Calculated properties

## reaction HCl* + O* → OH* + Cl* on Mo(110)
harmonic transition-state theory on RPBE//rev-vdW-DF2 results
remark: no saddle, as the path falls straight to the products
log10 k_fwd (s⁻¹ per site, unit coverages) at 200 °C: 12.6
log10 k_fwd (s⁻¹ per site, unit coverages) at 300 °C: 12.6
log10 k_fwd (s⁻¹ per site, unit coverages) at 400 °C: 12.6
common logarithm of the rate constant of the back reaction in s⁻¹ per site, at 300 °C and unit coverages: 4.9

## the reaction CH2C(O)CHC(CH)O* → CH2C(O)CHC(C)O* + H* on Ru(0001)
harmonic transition-state theory on rev-vdW-DF2 results
remark: this method missed its lab check on barriers
log₁₀ of the forward rate constant kf (s⁻¹) at 200 °C: 9.4
log₁₀ of the forward rate constant kf (s⁻¹) at 300 °C: 10.1
log₁₀ of the forward rate constant kf (s⁻¹) at 400 °C: 10.5
common logarithm of the rate constant of the back reaction in s⁻¹ per site, at 300 °C and unit coverages: 7.6